formula	space group	method	formation energy [eV per atom]
Cl1 I6 Nb2	P-1	r2SCAN+D4	-0.72
copper metaphosphate	I4<sub>1</sub>22	DFT-PBE	-1.75
Au1 C2 Na1 O6	Cmme	DFT-r2SCAN	-1.20
Cr1 Mn1 Se2	P-3m1	DFT-PBE	-0.35
Cd2 Cs1 Se4 Y1	P3m1	DFT-r2SCAN	-1.38
CuCdBS3	C2	HSEsol	-0.48
Cl3 Cs1 I2 Pb2	C2/c	DFT-PBE	-1.21
Mn1 Se2 Tl1	I-4m2	DFT-r2SCAN	-0.57
In1 O5 Ra2 Y1	Ima2	DFT-r2SCAN	-2.78
Ba1 Ca1 O4 Th1	Cmc2<sub>1</sub>	DFT-r2SCAN	-3.42
Ba2SrY4O9	R32	DFT-r2SCAN	-3.50
K2 Mn3 S4	C2/m	DFT-r2SCAN	-1.27
Al4 Ni1 Pd3	Im-3m	DFT-PBE	-0.78
sodium tetrafluoroaurate	I4/mcm	r2SCAN+rVV10	-1.93
BaAu4Ga4	I422	DFT-r2SCAN	-0.46
Na1 Sc2 Se4 V1	P2/m	r2SCAN+rVV10	-1.59
Al1 Lu1 Rh1	Pnma	DFT-r2SCAN	-0.98
Ag1 O5 Se2	I-4	PBE+D3	-0.43
Na1 Rh2 Zn3	P6/mmm	DFT-r2SCAN	-0.24
Nb1 Ti1	Fd-3m	DFT-PBE	0.04
B1 C2 N1	Amm2	DFT-PBE	-0.39
magnesium hexafluorosilicate	P4<sub>2</sub>nm	DFT-r2SCAN	-3.57
Ni1 P2 W1	P6<sub>3</sub>/mmc	DFT-r2SCAN	-0.51
Cd1 Ce2 Ni2	P4/mbm	DFT-PBE	-0.37
Co1 H7 K2	Imm2	DFT-r2SCAN	-0.22
Fe1 Ir4 Mn1	P4/mmm	DFT-r2SCAN	-0.18
ordered W<sub>0.5</sub>Mo<sub>0.5</sub>F<sub>3</sub>	Fm-3m	r2SCAN+U	-2.62
Li2CaC	Fm-3m	r2SCAN+rVV10	0.46
Gd4 Pd1 Sb4	R3m	DFT-r2SCAN	-1.28
Hf2 La1 Na1 O6	R3	r2SCAN+rVV10	-3.56
Mg2MoO4	Cmmm	r2SCAN+U	-2.48
Be5 C1 N2	P6<sub>3</sub>mc	DFT-r2SCAN	-0.79